According to r2SCAN+rVV10, LiPb2SbTe4 (C2/m) has a formation energy of -0.49 eV per atom.
At the r2SCAN+rVV10 level, Na3Ge2Cl7 (P1) shows a density of 2.46 g/cm³, an energy above competing phases of 32 meV/atom and a cohesive energy of 3.25 eV/atom.
According to r2SCAN, ytterbium dichloride (No. 58) has a density of 4.84 g/cm³, an energy above competing phases of -321 meV/atom and a cohesive energy of 4.15 eV/atom. When YbCl2 (Pbca) is measured, the density is 5.27 g/cm³.
According to r2SCAN, As2BaCu2 (No. 139) has a formation energy of -0.61 eV per atom.
At the r2SCAN level, calcium metaantimonate (No. 150) shows a density of 5.52 g/cm³, an energy above competing phases of 29 meV/atom and a cohesive energy of 4.73 eV/atom.
According to r2SCAN+rVV10, clausthalite (lead monoselenide) has a density of 8.21 g/cm³, an energy above competing phases of -358 meV/atom and a cohesive energy of 3.57 eV/atom. In experiments on it, the density is 8.1 g/cm³ (300 K) and the cohesive energy is 523 kJ/mol (heats of formation).
According to HSE06, Li3NaS2 (No. 31) has a calculated band gap of 4.77 eV.
At the r2SCAN level, CdK2S4Sn (No. 7) (remark: without LO-TO splitting) shows a highest zone-center phonon of 374 cm⁻¹.
According to DD-RSH-CAM with spin-orbit coupling, cubic sodium tetraselenoantimonate has a calculated excess of the least direct gap over the band gap by DD-RSH-CAM of 0.00 eV.
At the PBE level, BiLi2S4Y (No. 166) shows an electron mass in the lightest direction of 0.211 mₑ, an electron mass in the heaviest direction of 2.321 mₑ, a density-of-states mass of the electrons of 0.408 mₑ, an electrons' distance to the next band at their edge of 1.17 eV, a hole mass in the lightest direction of 0.951 mₑ and a hole mass in the heaviest direction of 1.455 mₑ.
At the PBEsol, quasi-harmonic to first order level, CuSi4P3 (Pmm2) shows a mean linear thermal expansion at 300 K by PBEsol of 4.1 10⁻⁶/K, a mean linear thermal expansion from 300 to 1000 K by PBEsol of 5.2 10⁻⁶/K, a mean Grüneisen parameter at 300 K by PBEsol of 0.65 and a thermal pressure coefficient at 300 K by PBEsol of 1.21 MPa/K.
According to HSE06, NaGeNbO5 (Cc) has a calculated band gap of 4.77 eV.
According to HSE06, sodium azide (No. 71) (remark: without LO-TO splitting) has a highest zone-center phonon of 2161 cm⁻¹.
At the r2SCAN level, O6ReV (No. 1) shows an energy above competing phases of 37 meV/atom.
At the G₀W₀@r2SCAN level, Cs2SSeTe (No. 9) (start: r²SCAN) shows a least direct gap by G0W0 from r2SCAN of 2.40 eV and an excess of the least direct gap over the band gap by G0W0 from r2SCAN of 0.00 eV.
According to Boltzmann equation in PET-MAD, on a structure that the potential relaxed and DFT didn't, B8Ba3S16Sr (No. 89) (temperature: 300) has a mean lattice thermal conductivity at 300 K by the Boltzmann equation in a learned potential of 6.79 W/(m K), a lattice thermal conductivity in its best direction at 300 K by the Boltzmann equation in a learned potential of 16.68 W/(m K), a lattice thermal conductivity in its worst direction at 300 K by the Boltzmann equation in a learned potential of 1.85 W/(m K), a ratio of the best direction's lattice thermal conductivity to the worst's at 300 K by the Boltzmann equation in a learned potential of 9.02, a mean lattice thermal conductivity with one isotope of each element at 300 K by the Boltzmann equation in a learned potential of 7.08 W/(m K) and a mean width of the phonons, as a share of their frequency, at 300 K by the Boltzmann equation in a learned potential of 1.6 %.